| Formula | Case | Method | Remark | Result |
|---|---|---|---|---|
| amorphous In-Ga oxide (In:Ga = 2:1) | In atom (bonded to 5 O; to 6 O without the defect; 2.41 Å from the defect) at an O vacancy (charge 0; the missing O was bonded to 4 In; nearest metals In at 1.8 Å, In at 1.9 Å, In at 2.4 Å, In at 2.5 Å and Ga at 3.5 Å) | HSE06 on r2SCAN geometries | such values missed their lab check, which had only other elements; a learned potential made the glass; the sign means little, as η is near 1 | indium-115 quadrupolar coupling C_Q -277 MHz |
| amorphous InGaZnO_x (In/Ga/Zn molar ratio 10/1/1) | In atom (bonded to 5 O at 2.11 to 2.18 Å), pristine structure from quench run 7 | HSE06 on r2SCAN geometries | such values missed their lab check, which had only other elements; a learned potential made the glass | indium-115 quadrupolar coupling C_Q 218 MHz |
| amorphous InGaZnO_x (In/Ga/Zn molar ratio 2/1/3) | In atom (bonded to 6 O; 3.65 Å from the defect) at an O vacancy holding one H (charge +1; as H on metal; the missing O was bonded to 4 In; nearest metals In at 2.1 Å, In at 2.2 Å, In at 2.4 Å, In at 2.7 Å and Zn at 3.0 Å) | r²SCAN | such values missed their lab check, which had only other elements; a learned potential made the glass | indium-115 quadrupolar coupling C_Q 232 MHz; quadrupolar asymmetry parameter ηQ 0.46 |
| amorphous In-Zn-O with In:Zn = 2:1 | In atom (bonded to 6 O at 2.09 to 2.40 Å), pristine structure from quench run 5 | r²SCAN | such values missed their lab check, which had only other elements; a learned potential made the glass | indium-115 quadrupolar coupling C_Q 166 MHz; quadrupolar asymmetry parameter ηQ 0.16 |
| amorphous InGaZnO_x (In/Ga/Zn molar ratio 3/1/1) | In atom (bonded to 5 O; 2.72 Å from the defect) at interstitial H (charge +1; as a hydroxyl; nearest metals Ga at 2.4 Å, In at 2.6 Å, In at 2.7 Å, Zn at 2.8 Å and In at 3.0 Å) | r²SCAN | such values missed their lab check, which had only other elements; a learned potential made the glass | indium-115 quadrupolar coupling C_Q -150 MHz; quadrupolar asymmetry parameter ηQ 0.30 |
| amorphous In-Zn-O with In:Zn = 5:1 | In atom (bonded to 5 O; to 6 O without the defect; 3.34 Å from the defect) at interstitial H (charge -1; as a hydroxyl; nearest metals In at 2.7 Å, In at 2.7 Å, In at 2.9 Å, In at 3.3 Å and In at 3.3 Å) | r²SCAN | such values missed their lab check, which had only other elements; a learned potential made the glass; metals trap two of the electrons, and in HSE06 such forms are almost never as stable as charge +1; includes a lasting rearrangement of the glass | indium-115 quadrupolar coupling C_Q -249 MHz; quadrupolar asymmetry parameter ηQ 0.83 |
| In2O3 (amorphous) | In atom (bonded to 5 O at 2.09 to 2.22 Å), pristine structure from quench run 6 | r²SCAN | such values missed their lab check, which had only other elements; a learned potential made the glass | indium-115 quadrupolar coupling C_Q -124 MHz; quadrupolar asymmetry parameter ηQ 0.68 |
| amorphous InGaZnO_x (In/Ga/Zn molar ratio 2/3/1) | In atom (bonded to 6 O; 2.58 Å from the defect) at interstitial H (charge -1; as a hydroxyl; nearest metals Ga at 2.4 Å, Ga at 2.5 Å, In at 2.6 Å, Ga at 2.8 Å and In at 3.2 Å) | LAK on r2SCAN geometries | such values missed their lab check, which had only other elements; a learned potential made the glass; the structure isn't a minimum in HSE06; metals trap two of the electrons, and in HSE06 such forms are almost never as stable as charge +1 | indium-115 quadrupolar coupling C_Q 129 MHz |
| amorphous In-Zn-O with In:Zn = 1:2 | In atom (bonded to 6 O; 3.91 Å from the defect) at an O vacancy holding one H (charge -1; as H on metal; the missing O was bonded to 1 In and 3 Zn; nearest metals Zn at 1.9 Å, Zn at 2.1 Å, In at 2.3 Å, Zn at 2.4 Å and Zn at 2.8 Å) | r²SCAN | such values missed their lab check, which had only other elements; a learned potential made the glass; it may ionize in a larger cell; metals trap two of the electrons, and in HSE06 such forms are almost never as stable as charge +1 | indium-115 quadrupolar coupling C_Q -206 MHz; quadrupolar asymmetry parameter ηQ 0.73 |
| amorphous In-Ga-Zn oxide (In:Ga:Zn = 3:2:1) | In atom (bonded to 6 O at 2.10 to 2.41 Å), defect-free, quenched sample 3 | r²SCAN | such values missed their lab check, which had only other elements; a learned potential made the glass | indium-115 quadrupolar coupling C_Q -134 MHz; quadrupolar asymmetry parameter ηQ 0.75 |
| amorphous In-Ga-O with In:Ga = 1:1 | In atom (neighbours O at 2.09, 2.11, 2.25 and 2.35 Å; H at 1.73 Å; nearest metal In at 3.15 Å; 1.73 Å from the defect) at an O vacancy with one H 2.5 Å away (charge -1; as H on metal; the missing O was bonded to 3 In; the metals nearest to the vacant site are In at 1.6 Å, In at 1.9 Å, In at 2.2 Å, Ga at 3.2 Å and In at 3.5 Å) | LAK on r2SCAN geometries | such values missed their lab check, which had only other elements; a learned potential made the glass; metals trap two of the electrons, and in HSE06 such forms are almost never as stable as charge +1 | indium-115 quadrupolar coupling C_Q -437 MHz; quadrupolar asymmetry parameter ηQ 0.59 |
| amorphous In-Ga oxide (In:Ga = 3:1) | In atom (bonded to 5 O at 2.09 to 2.23 Å), defect-free, quenched sample 5 | HSE06 on r2SCAN geometries | such values missed their lab check, which had only other elements; a learned potential made the glass | indium-115 quadrupolar coupling C_Q 128 MHz |